* monoclinic AgYSe2 in C2/m, -0.5% biaxial strain in the (010) plane: DFT (r2SCAN) calculated minimum direct band gap 2.125 eV
* rhombohedral La2CdSiO6 in R-3: EV93 calculated minimum direct band gap 4.300 eV
* monoclinic MgSnO3 (magnesium metastannate) in P21/m, -0.8% uniaxial strain along [010]: DSH calculated minimum direct band gap 6.044 eV
* β-selenium dioxide, +0.8% biaxial strain in the (001) plane: evGW@r2SCAN calculated minimum direct band gap 6.544 eV